DFT results

We ran HSE on interstitial Co in monoclinic HfO2 (P21/c) (charge 0, spin 1/2, about C1 symmetry, nucleus: Co with 4 O at 1.92 to 2.16 Å and 5 Hf at 2.60 to 2.75 Å, part of the defect and with the most spin) (remark: transition-metal guests' couplings missed their lab check; the orbital term is left out, and may be large) and found that its cobalt-59 hyperfine interaction tensor eigenvalue closest to zero is -330 MHz, its intermediate-magnitude principal value of the ⁵⁹Co hyperfine tensor is -472 MHz, its principal value of A(⁵⁹Co) with the largest absolute value is -608 MHz and its ⁵⁹Co isotropic HFC constant (core-electron contribution) is -381 MHz. When a Co atom occupying a Zn lattice site in wurtzite zinc monoxide (charge 0, spin 3/2, about C3v symmetry, nucleus: Co with 4 O at 1.97 to 1.99 Å, part of the defect and with the most spin) is calculated with HSE (remark: transition-metal guests' couplings missed their lab check; the orbital term is left out, and may be large), the cobalt-59 hyperfine interaction tensor eigenvalue closest to zero is -143 MHz, the intermediate-magnitude principal value of the ⁵⁹Co hyperfine tensor is -143 MHz, the principal value of A(⁵⁹Co) with the largest absolute value is -152 MHz and the ⁵⁹Co isotropic HFC constant (core-electron contribution) is -228 MHz. We ran HSE on interstitial Co in α-gallium mononitride (charge +2, spin 3/2, about C3v symmetry, nucleus: Co with 3 N at 2.04 Å and 6 Ga at 2.32 to 2.58 Å, part of the defect and with the most spin) (remark: transition-metal guests' couplings missed their lab check; the orbital term is left out, and may be large) and found that its cobalt-59 hyperfine interaction tensor eigenvalue closest to zero is -99.6 MHz, its intermediate-magnitude principal value of the ⁵⁹Co hyperfine tensor is -150 MHz, its principal value of A(⁵⁹Co) with the largest absolute value is -150 MHz and its ⁵⁹Co isotropic HFC constant (core-electron contribution) is -211 MHz.